Computed values

r²SCAN predicts that tetragonal WCr2Ni9 (P4/mmm) has a states at Fermi level with spin-orbit coupling of 0.82 per eV per atom and a cohesive energy with spin-orbit coupling of 4.62 eV/atom.
r²SCAN gives monoclinic BaMg3Sn3 (P2_1/m) a states at Fermi level with spin-orbit coupling of 0.17 per eV per atom.